Calculated properties

r2SCAN+rVV10 run on ordered CdTe0.5S0.5 (No. 160) finished: modulus of elasticity in shear = 14 GPa, Young's modulus E = 39 GPa
r2SCAN run on ThCuAsO (No. 129) finished: modulus of elasticity in shear = 69 GPa, Young's modulus E = 177 GPa
r2SCAN run on CoIrIn6 (No. 65) finished: modulus of elasticity in shear = 50 GPa, Young's modulus E = 126 GPa
r2SCAN run on GaAlO3 (No. 148) finished: modulus of elasticity in shear = 127 GPa, Young's modulus E = 325 GPa
LDA run on Sc7WN9 (No. 146) finished: modulus of elasticity in shear = 154 GPa, Young's modulus E = 372 GPa
r2SCAN+rVV10 run on Al(PO3NH3)(SO4) (No. 143) finished: modulus of elasticity in shear = 41 GPa, Young's modulus E = 94 GPa
r2SCAN+U run on double perovskite La2NiIrO6 finished: modulus of elasticity in shear = 55 GPa, Young's modulus E = 150 GPa
r2SCAN run on SrPtZn (No. 194) finished: modulus of elasticity in shear = 26 GPa, Young's modulus E = 68 GPa
r2SCAN+D4 run on RhMoTe4 (No. 31) finished: modulus of elasticity in shear = 19 GPa, Young's modulus E = 49 GPa
r2SCAN run on strontium lanthanum gallate (No. 63) finished: modulus of elasticity in shear = 79 GPa, Young's modulus E = 202 GPa
r2SCAN run on germania (No. 87) finished: modulus of elasticity in shear = 62 GPa, Young's modulus E = 162 GPa; vs experiment: GeO2 (amorphous, glass): Young's modulus 43.3 GPa; GeO2 (tetragonal, P42/mnm): shear modulus 150 GPa
r2SCAN run on CsRhPtGe2 (No. 119) finished: modulus of elasticity in shear = 25.4 GPa, Young's modulus E = 64 GPa
r2SCAN+rVV10 run on TlBiSn6Te8 (No. 225) finished: modulus of elasticity in shear = 29 GPa, Young's modulus E = 71 GPa
r2SCAN+rVV10 run on SrZnOS (P63mc) finished: modulus of elasticity in shear = 34 GPa, Young's modulus E = 89 GPa
r2SCAN run on Rb3ScTeO6 (No. 167) finished: modulus of elasticity in shear = 29 GPa, Young's modulus E = 74 GPa
r2SCAN run on beta-tellurium trioxide finished: modulus of elasticity in shear = 116 GPa, Young's modulus E = 259 GPa
r2SCAN run on Zr24IrO47 (No. 1) finished: modulus of elasticity in shear = 80 GPa, Young's modulus E = 211 GPa
r2SCAN run on SrZnGe (No. 194) finished: modulus of elasticity in shear = 41 GPa, Young's modulus E = 98 GPa
r2SCAN run on La3NiBi (No. 62) finished: modulus of elasticity in shear = 15 GPa, Young's modulus E = 41 GPa
r2SCAN run on BaGe4O9 (Pnc2) finished: modulus of elasticity in shear = 46 GPa, Young's modulus E = 118 GPa
r2SCAN run on La2Rh2Al (No. 15) finished: modulus of elasticity in shear = 19 GPa, Young's modulus E = 53 GPa
r2SCAN+rVV10 run on Sr10Sb2Te7 (No. 166) finished: modulus of elasticity in shear = 20 GPa, Young's modulus E = 50 GPa
r2SCAN run on chalcopyrite lithium indium telluride finished: modulus of elasticity in shear = 12 GPa, Young's modulus E = 31 GPa
r2SCAN+rVV10 run on LiZn2InTe4 (No. 17) finished: modulus of elasticity in shear = 18 GPa, Young's modulus E = 46 GPa
r2SCAN run on LiAcMgN2 (P2/m) finished: modulus of elasticity in shear = 60 GPa, Young's modulus E = 151 GPa
r2SCAN+rVV10 run on palladium phosphide sulfide (No. 60) finished: modulus of elasticity in shear = 33 GPa, Young's modulus E = 85 GPa
r2SCAN run on Sc7Pd39BeSn8Si (No. 44) finished: modulus of elasticity in shear = 52 GPa, Young's modulus E = 140 GPa
r2SCAN run on Cr7C5 (No. 12) finished: modulus of elasticity in shear = 148 GPa, Young's modulus E = 364 GPa
r2SCAN run on Fe4Pt3Ga (No. 139) finished: modulus of elasticity in shear = 83 GPa, Young's modulus E = 220 GPa
r2SCAN run on ScCu14Al (No. 123) finished: modulus of elasticity in shear = 53 GPa, Young's modulus E = 143 GPa
r2SCAN run on Sr5Zr3F22 (P21212) finished: modulus of elasticity in shear = 35 GPa, Young's modulus E = 92 GPa
PBEsol run on sodalite-type tetracalcium trialuminate finished: modulus of elasticity in shear = 33 GPa, Young's modulus E = 89 GPa